{"compound": "NiCo₂Fe₅", "space_group": "R3m, No. 160", "method": "r2SCAN", "formation energy [eV atom⁻¹]": -0.07}
{"compound": "MgPbSe₂", "space_group": "Pmc2₁, No. 26", "system": "on the lattice of PbCdSe2", "method": "r2SCAN", "hole effective mass (harmonic mean over directions) [mₑ]": 0.814, "50th-percentile optical transition energy [eV]": 4.808}